Formula, System, Method, Magnetisation integrated within the F's atomic spheres at t = 7.57 fs [μB], Magnetisation integrated within the F's atomic spheres at t = 16.35 fs [μB], Magnetisation integrated within the F's atomic spheres at t = 25.29 fs [μB], Magnetisation integrated within the F's atomic spheres at t = 38.72 fs [μB], Magnetisation integrated within the F's atomic spheres at t = 54.82 fs [μB]
"Mo(110), with half a layer of O in threefold hollows (2×1), then modified (added F: 3.6 per nm²)", "recoil ejection of F from the surface, kick along the outward normal to the F atom, which has 3 F-Mo bonds to the surface and is outermost, 1.12 nm² cell at 0 K, one trajectory after a recoil of 5.296 eV", r2SCAN molecular dynamics, 0.00, 0.00, 0.00, 0.33, 0.47